MgCuAs (11-20) (#156), film thickness 6.2 Å
functional: DFT-PBEsol
electron affinity: 4.3 eV

ordered Mg0.5Zn0.5O (100) (#129), film thickness 6.0 Å
functional: DFT (LDA)
electron affinity: 4.4 eV